DFT results

Ca2ZnAsN (No. 11) | r2SCAN | highest phonon frequency 678 cm-1 | highest longitudinal phonon frequency at gamma 678 cm-1 | mean phonon frequency 220 cm-1 | Debye temperature of the mean phonon frequency 423 K | widest phonon gap 195 cm-1 | zero point energy 41.0 meV/atom